Computed values

Q: What does vdW-DF-cx give for neutral W_{Hf} in Hf2 Ir1 O8 W1 [Cmmm, #65] (cell size N_atoms = 24) (remark: doubtful: the moment doesn't fit the electron count, so bands are partly filled on this k-mesh)?
A: The total magnetization of the cell is 1.737 μB and the maximum atom-resolved spin moment is 0.948 μB.

Task: estimate the GAM result for neutral antisite phosphorus on the cobalt sublattice (P$_\text{Co}$) in rhombohedral Co$_2$BaP$_2$O$_8$ [R$\bar{3}$, #148] (52-site supercell).
Answer: total magnetization of the cell 20 μB and maximum atom-resolved spin moment 2.550 μB

Q: What does SCAN give for tellurium at the bromine position (Te$_\text{Br}$) in trigonal MgRbSbBr$_6$ [P312, #149] (16.7% Te substitution) (remark: doubtful: the moment doesn't fit the electron count, so bands are partly filled on this k-mesh)?
A: The total magnetization of the cell is 0.500 μB and the maximum atom-resolved spin moment is 0.206 μB.

Q: What does GGA-PBEsol give for scandium at the titanium position (Sc$_\text{Ti}$) in rhombohedral AlPtCoTi [R3m, #160] (on 1 of 8 sublattice sites) (remark: doubtful: the moment doesn't fit the electron count, so bands are partly filled on this k-mesh)?
A: The total magnetization of the cell is 0.663 μB and the maximum atom-resolved spin moment is 1.229 μB.